First-principles data

DFT (r2SCAN) gives the basal 90° Shockley partial in hexagonal GaN [P6_3mc] (b = 1/3⟨1-100⟩, line direction ⟨11-20⟩, slip plane (0001), lowest-energy core structure found, dislocation dipole array with core separation 15 Å) (remark: not checked against measurements) a smallest Ga-N bond distance at the Ga core of 1.86 angstrom, a max. Ga-N bond length, Ga core of 2.12 angstrom and a Ga-Ga bond length at the Ga core of 2.62 angstrom.